Computed values

Compound; Space group; Case; Functional; Remark; Result
monoclinic Hf5TaC6; C2/m; (010) face, 9.7 Å thick layer; HSE06; doubtful; N(E) within ~0.2 eV of E_F 0.213 states/eV per atom
orthorhombic HfNb2Sb; Cmcm; (001) face, 7.1 Å thick layer; HISS; doubtful: it includes the strain energy of another functional's geometry; surface energy σ 2.1 J/m²